Simulation summary

r2SCAN+rVV10 predicts that O2 Sc2 Te1 (I4/mmm) has a mass density of 5.16 g cm⁻³, an energy relative to the most stable decomposition products of 32 meV/atom and a cohesive energy per atom of 6.38 eV per atom.
r2SCAN gives Fe1 Mn1 Ni1 Si1 (F-43m) a mass density of 7.36 g cm⁻³, an energy relative to the most stable decomposition products of 44 meV/atom, a cohesive energy per atom of 4.66 eV per atom and a total density of states (TDOS) at E$_F$ of 0.30 per eV per atom.
r2SCAN predicts that Fe1 Ga2 Ni9 (P-3m1) has a mass density of 9.10 g cm⁻³, an energy relative to the most stable decomposition products of 7 meV/atom, a cohesive energy per atom of 4.58 eV per atom and a total density of states (TDOS) at E$_F$ of 0.46 per eV per atom.
r2SCAN+rVV10 gives In1 K1 Te2 (P-4m2) a mass density of 3.99 g cm⁻³, an energy relative to the most stable decomposition products of 176 meV/atom and a cohesive energy per atom of 2.85 eV per atom.
r2SCAN+rVV10 predicts that Ca1 K2 O10 Si4 (P-1) has a mass density of 2.56 g cm⁻³, an energy relative to the most stable decomposition products of 2 meV/atom and a cohesive energy per atom of 6.04 eV per atom.
HSE06 gives La7 O48 Sb8 Sc1 Ti8 (P312) a mass density of 5.46 g cm⁻³ and an energy relative to the most stable decomposition products of 21 meV/atom.
r2SCAN predicts that Cs1 N15 Si6 Ta6 (P-62m) has a mass density of 7.54 g cm⁻³, an energy relative to the most stable decomposition products of 26 meV/atom, a cohesive energy per atom of 6.56 eV per atom and a total density of states (TDOS) at E$_F$ of 0.19 per eV per atom.
PBEsol predicts that ScGe (Cmcm) has a mass density of 5.26 g cm⁻³ and a total density of states (TDOS) at E$_F$ of 0.50 per eV per atom.
r2SCAN predicts that Ag24 K1 Pd11 (Cm) has a mass density of 10.44 g cm⁻³, an energy relative to the most stable decomposition products of 53 meV/atom, a cohesive energy per atom of 3.21 eV per atom and a total density of states (TDOS) at E$_F$ of 0.31 per eV per atom.
r2SCAN predicts that Hf1 Pt1 Si1 (Pnma) has a mass density of 13.89 g cm⁻³, an energy relative to the most stable decomposition products of -97 meV/atom, a cohesive energy per atom of 6.73 eV per atom and a total density of states (TDOS) at E$_F$ of 0.07 per eV per atom.
r2SCAN gives InAlAs2 (P-4m2) a mass density of 4.74 g cm⁻³, an energy relative to the most stable decomposition products of 20 meV/atom and a cohesive energy per atom of 3.42 eV per atom.
r2SCAN gives Hf3 Li1 N4 (R-3m) a mass density of 10.76 g cm⁻³, a cohesive energy per atom of 6.72 eV per atom and a total density of states (TDOS) at E$_F$ of 0.143 per eV per atom.
r2SCAN+rVV10 predicts that ThOs2P2 (P4/nmm) has a mass density of 13.49 g cm⁻³, an energy relative to the most stable decomposition products of 22 meV/atom, a cohesive energy per atom of 7.01 eV per atom and a total density of states (TDOS) at E$_F$ of 0.50 per eV per atom.
r2SCAN predicts that H2 I1 Sc1 (P-3m1) has a mass density of 4.59 g cm⁻³, an energy relative to the most stable decomposition products of 65 meV/atom and a cohesive energy per atom of 3.31 eV per atom.
r2SCAN gives BaSrCa5Bi2SiO6 (Fmm2) a mass density of 4.82 g cm⁻³, an energy relative to the most stable decomposition products of 62 meV/atom and a cohesive energy per atom of 5.11 eV per atom.
r2SCAN predicts that Er3 N1 Zn1 (Pnma) has a mass density of 9.56 g cm⁻³, an energy relative to the most stable decomposition products of -23 meV/atom and a total density of states (TDOS) at E$_F$ of 0.11 per eV per atom.